Simulation summary

orthorhombic MgNiGe (space group No. 62) by r²SCAN => interband ε2 (3 eV) 9.9, interband ε2 (5 eV) 7.1
monoclinic Rh4IrPt3 (space group No. 12) by r²SCAN => interband ε2 (0.5 eV) 223, interband ε2 (0.75 eV) 94, interband ε2 (1 eV) 64, interband ε2 (1.25 eV) 49, interband ε2 (1.5 eV) 40, interband ε2 (2 eV) 26
tetragonal Sc4RhPt3 (space group No. 123) by r²SCAN => interband ε2 (0.5 eV) 33, interband ε2 (0.75 eV) 15, interband ε2 (1 eV) 9.8, interband ε2 (1.25 eV) 6.9, interband ε2 (1.5 eV) 6.4, interband ε2 (2 eV) 6.4
monoclinic TaNb3In (space group No. 12) by r²SCAN => interband ε2 (0.5 eV) 98, interband ε2 (0.75 eV) 65, interband ε2 (1 eV) 48, interband ε2 (1.25 eV) 36, interband ε2 (1.5 eV) 33, interband ε2 (2 eV) 27
orthorhombic Sr3In2Sn (space group No. 65) by r²SCAN => interband ε2 (3 eV) 6.7, interband ε2 (5 eV) 4.1
Pd2PtGa8 (space group C2/m) by r²SCAN => interband ε2 (0.5 eV) 74, interband ε2 (0.75 eV) 66, interband ε2 (1 eV) 57, interband ε2 (1.25 eV) 52, interband ε2 (1.5 eV) 39, interband ε2 (2 eV) 26
tetragonal TaSn2 (space group No. 140) by r²SCAN => interband ε2 (3 eV) 20, interband ε2 (5 eV) 13
rhombohedral SrGa2As2 (space group No. 166) by r2SCAN+rVV10 => interband ε2 (0.5 eV) 1.3, interband ε2 (0.75 eV) 1.2, interband ε2 (1 eV) 1.3, interband ε2 (1.25 eV) 1.5, interband ε2 (1.5 eV) 1.8, interband ε2 (2 eV) 4.0
orthorhombic Pd3Cd2In (space group No. 65) by r²SCAN => interband ε2 (0.5 eV) 44, interband ε2 (0.75 eV) 12, interband ε2 (1 eV) 5.3, interband ε2 (1.25 eV) 3.0, interband ε2 (1.5 eV) 2.1, interband ε2 (2 eV) 4.0
monoclinic BaNiIn (space group No. 12) by r²SCAN => interband ε2 (0.5 eV) 52, interband ε2 (0.75 eV) 40, interband ε2 (1 eV) 28, interband ε2 (1.25 eV) 20, interband ε2 (1.5 eV) 16, interband ε2 (2 eV) 12
hexagonal ThCd3 (space group No. 194) by r²SCAN => interband ε2 (0.5 eV) 53, interband ε2 (0.75 eV) 58, interband ε2 (1 eV) 49, interband ε2 (1.25 eV) 38, interband ε2 (1.5 eV) 25, interband ε2 (2 eV) 17
Ta5Al3 (space group Cmmm) by r²SCAN => interband ε2 (0.5 eV) 58, interband ε2 (0.75 eV) 48, interband ε2 (1 eV) 39, interband ε2 (1.25 eV) 32, interband ε2 (1.5 eV) 29, interband ε2 (2 eV) 25
orthorhombic BaBi5 (space group No. 65) by r2SCAN+rVV10 => interband ε2 (3 eV) 11, interband ε2 (5 eV) 4.4
tetragonal Sr2MgRh4As3 (space group No. 115) by r²SCAN => interband ε2 (0.5 eV) 55, interband ε2 (0.75 eV) 43, interband ε2 (1 eV) 33, interband ε2 (1.25 eV) 23, interband ε2 (1.5 eV) 17, interband ε2 (2 eV) 16
HfNi4Au (space group F-43m) by r²SCAN => interband ε2 (0.5 eV) 51, interband ε2 (0.75 eV) 90, interband ε2 (1 eV) 55, interband ε2 (1.25 eV) 49, interband ε2 (1.5 eV) 36, interband ε2 (2 eV) 23
rhombohedral LaSc3Al8 (space group No. 160) by r²SCAN => interband ε2 (0.5 eV) 56, interband ε2 (0.75 eV) 36, interband ε2 (1 eV) 36, interband ε2 (1.25 eV) 35, interband ε2 (1.5 eV) 37, interband ε2 (2 eV) 31
hexagonal Ta2RhGa3 (space group No. 194) by r²SCAN => interband ε2 (0.5 eV) 46, interband ε2 (0.75 eV) 37, interband ε2 (1 eV) 33, interband ε2 (1.25 eV) 34, interband ε2 (1.5 eV) 27, interband ε2 (2 eV) 18
orthorhombic Co2Ir (space group No. 71) by r²SCAN => interband ε2 (3 eV) 17, interband ε2 (5 eV) 6.6
YSc2Ni4Ge4 (space group Immm) by r²SCAN => interband ε2 (0.5 eV) 23, interband ε2 (0.75 eV) 18, interband ε2 (1 eV) 18, interband ε2 (1.25 eV) 25, interband ε2 (1.5 eV) 19, interband ε2 (2 eV) 20
monoclinic Pd4Pt2Bi (space group No. 12) by r²SCAN => interband ε2 (3 eV) 11, interband ε2 (5 eV) 6.1
tetragonal ordered V2W0.5Mo2.5 (space group No. 123) by r²SCAN => interband ε2 (0.5 eV) 51, interband ε2 (0.75 eV) 34, interband ε2 (1 eV) 32, interband ε2 (1.25 eV) 35, interband ε2 (1.5 eV) 32, interband ε2 (2 eV) 27
Pd3PtSb (space group C2/m) by r²SCAN => interband ε2 (3 eV) 11, interband ε2 (5 eV) 6.5
orthorhombic LaY2Mg3Rh2Pt (space group No. 38) by r²SCAN => interband ε2 (3 eV) 12, interband ε2 (5 eV) 5.7
Cu2TiAl (space group P63/mmc) by r²SCAN => interband ε2 (0.5 eV) 20, interband ε2 (0.75 eV) 22, interband ε2 (1 eV) 24, interband ε2 (1.25 eV) 26, interband ε2 (1.5 eV) 21, interband ε2 (2 eV) 20